Computed values

Calculations on the rubidium gallium bromide Rb5GaBr6 (C2/m) with DFT-HSE06 yield a calculated VBM–CBM gap of 4.81 eV. With DFT-HSE06, we obtain for Na3PaGe2Te6 (C2/m) a calculated VBM–CBM gap of 1.63 eV. With DFT-HSE06, we obtain for the strontium niobium selenide SrNb4Se8 (C2/m) a calculated VBM–CBM gap of 0.17 eV. With DFT-HSE06, we obtain for Ge1 S2 Se3 Y6 (C2/m) a calculated VBM–CBM gap of 0.00 eV. With r2SCAN+rVV10, we obtain for C21H17N (P-1) a calculated VBM–CBM gap of 2.04 eV. Calculations on C5H9NO2 (P212121) with DFT-HSE06 yield a calculated VBM–CBM gap of 6.37 eV. Calculations on C6H11N3O6 (P-1) with DFT-HSE06 yield a calculated VBM–CBM gap of 4.50 eV. With DFT-HSE06, we obtain for (NH4)2C6O8N6 (C2/m) a calculated VBM–CBM gap of 1.64 eV. Calculations on the cesium zinc indium chloride CsZnInCl4 (P21/m) with DFT-HSE06 yield a calculated VBM–CBM gap of 3.68 eV. Calculations on the sodium silver zinc fluoride NaAgZn2F6 (C2/c) with DFT-r2SCAN yield a calculated VBM–CBM gap of 2.66 eV. With DFT-HSE06, we obtain for the cesium arsenide Cs2As3 (Fmmm) a calculated VBM–CBM gap of 0.91 eV. With DFT-HSE06, we obtain for C7H9Br4NTi (Aea2) a calculated VBM–CBM gap of 3.29 eV. With DFT-r2SCAN, we obtain for Ag2 Ba1 S3 Se1 Si1 (Cm) a calculated VBM–CBM gap of 1.25 eV. Calculations on Cu1 Ge2 Nd2 O8 (Cm) with DFT-HSE06 (remark: 4f levels left out) yield a calculated VBM–CBM gap of 3.96 eV. With DFT-r2SCAN, we obtain for the La-Pt-Sn compound LaPt4Sn2 (I4/mcm) a calculated VBM–CBM gap of 0.00 eV. Calculations on the barium lanthanum manganese nitride BaLaMnN4 (P21/m) with DFT-r2SCAN yield a calculated VBM–CBM gap of 1.34 eV.